{"compound": "CaSb2F12", "space_group": "P-1", "system": "sheet, 2 layers", "method": "r2SCAN+D3(BJ)", "ionization energy [eV]": 11.32}
{"compound": "In5P4As", "space_group": "I-4", "system": "(100) surface, 14.0 Å film", "method": "DFT-PBEsol", "ionization energy [eV]": 4.61}
{"compound": "La₂N₄W", "space_group": "Fddd", "system": "(010) surface, thickness t = 5.3 Å", "method": "DFT-HSE06", "ionization energy [eV]": 5.16}
{"compound": "AlGa₅N₃Sb₃", "space_group": "Cm", "system": "(010) surface, thickness t = 11.1 Å", "method": "r2SCAN+D3(BJ)+SOC", "ionization energy [eV]": 4.92}
{"compound": "CaO₆S₂", "space_group": "R3", "system": "sheet, layer number N = 1", "method": "DFT-r2SCAN", "ionization energy [eV]": 8.56}
{"compound": "C₄Hf₂SiZr", "space_group": "P3m1", "system": "(11-20) surface, thickness t = 5.2 Å", "method": "DFT-r2SCAN", "ionization energy [eV]": 3.68}
{"compound": "SrS3", "space_group": "Aea2", "system": "(010) surface, 4.0 Å film", "method": "optB88-vdW", "ionization energy [eV]": 4.82}
{"compound": "CoGeTe", "space_group": "Pbca", "system": "(001) surface, thickness t = 16.5 Å", "method": "DFT-r2SCAN", "ionization energy [eV]": 5.06}
{"compound": "Bi2SSe2", "system": "neutral Se vacancy (6-fold site) in a sheet, 35-atom cell", "method": "DFT-HSE06", "remark": "doubtful", "ionization energy [eV]": 5.94}
{"compound": "Ga₂GeMgN₄", "space_group": "I-42m", "system": "(100) surface, thickness t = 11.4 Å", "method": "DFT-r2SCAN", "ionization energy [eV]": 6.07}
{"compound": "O₄VZn₂", "space_group": "C2/m", "system": "(100) surface, thickness t = 5.1 Å", "method": "DFT-r2SCAN", "ionization energy [eV]": 4.92}
{"compound": "InSiTe₃", "space_group": "P-31m", "system": "sheet, layer number N = 1", "method": "r2SCAN+D4", "ionization energy [eV]": 5.47}
{"compound": "AsBa₂GeN", "space_group": "P2₁/m", "system": "(010) surface, thickness t = 4.2 Å", "method": "DFT (LDA)", "ionization energy [eV]": 2.68}
{"compound": "ordered CdS₀.₆Te₀.₄", "space_group": "R3m", "system": "(11-20) surface, thickness t = 8.6 Å", "method": "DFT-r2SCAN", "ionization energy [eV]": 5.81}
{"compound": "Cs₂H₆Si", "space_group": "Fm-3m", "system": "(110) surface, thickness t = 8.9 Å", "method": "HISS+SOC", "ionization energy [eV]": 5.26}
{"compound": "CaSn₂Te₃", "space_group": "P-3m1", "system": "(11-20) surface, thickness t = 4.5 Å", "method": "DFT (LDA)", "ionization energy [eV]": 5.23}
{"compound": "HgGeSe", "space_group": "P3m1", "system": "(11-20) surface, 7.9 Å film", "method": "DFT-HSE06", "remark": "doubtful: this k-mesh is coarse for a metal", "ionization energy [eV]": 4.94}
{"compound": "CaHfS3", "space_group": "Pnma", "system": "(100) surface, 3.5 Å film", "method": "HSEsol", "ionization energy [eV]": 5.78}
{"compound": "Cd3Se2Te", "space_group": "Cc", "system": "(010) surface, 7.6 Å film", "method": "DFT-PBEsol", "ionization energy [eV]": 5.53}
{"compound": "ordered MoS₀.₅Te₁.₅", "space_group": "Pmn2₁", "system": "sheet, layer number N = 1", "method": "r2SCAN+rVV10", "remark": "doubtful", "ionization energy [eV]": 4.91}
{"compound": "Mn2As2O7", "space_group": "C2/m", "system": "(110) surface, 5.2 Å film", "method": "r2SCAN+rVV10", "remark": "not the ground state", "ionization energy [eV]": 6.34}
{"compound": "Na₂O₄RbSb", "space_group": "I-42m", "system": "(100) surface, thickness t = 8.9 Å", "method": "DFT-r2SCAN", "ionization energy [eV]": 6.54}
{"compound": "BaN₄WZr", "space_group": "P2₁/m", "system": "(100) surface, thickness t = 10.9 Å", "method": "DFT-r2SCAN", "ionization energy [eV]": 4.86}
{"compound": "ordered ScAsS₀.₅Te₂.₅", "system": "sheet", "method": "optB88-vdW", "remark": "doubtful", "ionization energy [eV]": 4.98}